Computed values

Q: What does r2SCAN+rVV10 give for the 119Sn Mössbauer spectrum of Ba6SnO2 in C2/m?
A: The δ(Sn) relative to CaSnO₃ or SnO₂ is 1.98 mm/s, the Sn Mössbauer ΔE_Q is 0.49 mm/s, the principal EFG component V_zz at the Sn site is -5.56 ×10²¹ V/m² and the quadrupole asymmetry parameter for tin is 0.59.

Q: What does r²SCAN give for the 119Sn nuclear gamma resonance (NGR) spectrum of Heusler Rh₂NiSn?
A: The δ(Sn) relative to CaSnO₃ or SnO₂ is 1.32 mm/s and the quadrupole asymmetry parameter for tin is 0.00.